According to r2SCAN, an O atom occupying a N lattice site (ON) in Y₄N₃ (Pm-3m, cubic) (1 in 24) (remark: doubtful) has a substitution energy of -2.65 eV. According to rVV10, Bi substituting for Te (site 1 of 4) in InAl3Te4 (P63mc) (1 in 24) has a substitution energy of 1.46 eV. According to r2SCAN, a Zr atom occupying a Pt lattice site (ZrPt) in half-Heusler TiPtGe (F-43m, cubic) (1 in 8) (remark: doubtful) has a substitution energy of 5.72 eV. According to PBEsol, an As atom occupying a S lattice site (AsS) in WSTe (F-43m, cubic) (1 in 16) has a substitution energy of 1.38 eV. According to PET-MAD-S 1.6 (machine-learned potential), an Au atom occupying a Zn lattice site (AuZn) (site 5 of 5) in CdZn₅Se₄Te₂ (Cm, monoclinic) (1 in 15) has a substitution energy of 2.09 eV. At the PBEsol level, a Cu atom occupying a Pd lattice site (CuPd) in DyPdBi (F-43m, cubic) (1 in 8) (remark: doubtful: the cells may be in different spin or electronic states, so their differences needn't come from the stated change) shows a substitution energy of 0.43 eV. According to r2SCAN, a Pb atom occupying a Ge lattice site (PbGe) in Na₂Ga₂GeS₆ (Fdd2, orthorhombic) (1 in 4) has a substitution energy of 1.25 eV. At the r2SCAN level, a Co atom occupying a Mn lattice site (CoMn) in MnPd₅S (P4/mmm, tetragonal) (1 in 4) shows a substitution energy of 1.58 eV. At the PET-MAD-S 1.6 (machine-learned potential) level, a Te atom occupying a Cd lattice site (TeCd) in CdO (Fm-3m, cubic) (1 in 16) shows a substitution energy of 2.23 eV. At the PET-OMat-S (machine-learned potential) level, a Si atom occupying an Al lattice site (SiAl) in Ca₅Ag₂Al (Fmmm, orthorhombic) (1 in 4) shows a substitution energy of -0.41 eV. According to WC, Mo substituting for Rh in VRh3 (Pm-3m) (1 in 24) (remark: doubtful: it includes the strain energy of another functional's geometry) has a substitution energy of 0.63 eV. At the r²SCAN+SOC level, a Hf atom occupying a Zr lattice site (Hf_{Zr}) in Zr₂V₃Cr (R-3m, rhombohedral) (1 in 8) shows a substitution energy of -0.12 eV. At the MACE-MPA-0+D3(BJ) (machine-learned potential) level, a Zn atom occupying a Bi lattice site (ZnBi) in Bi₂Si₃O₉ (P6₃/m, hexagonal) (1 in 4) shows a substitution energy of 2.46 eV. At the PET-OMat-S (machine-learned potential) level, Cu substituting for Mg (13-fold site) in Mg6CoSn2 (P-62m) (1 in 18) shows a substitution energy of 0.54 eV. According to r²SCAN+D3(BJ), a Cd atom occupying a Ga lattice site (CdGa) (site 4 of 5) in InGa₅PAs₅ (Pm, monoclinic) (1 in 10) has a substitution energy of 1.28 eV. At the PBEsol level, a B atom occupying an Al lattice site (BAl) (site 1 of 2) in In₅Al₂Sb₇ (Cm, monoclinic) (1 in 6) shows a substitution energy of 2.23 eV.